- ZnSeO4 (Pnma, #62): r2SCAN+rVV10 formation enthalpy -1.1 eV/atom [observed: ZnSeO4 (phase not stated): formation enthalpy -674 kJ/mol, or -1.16 eV/atom]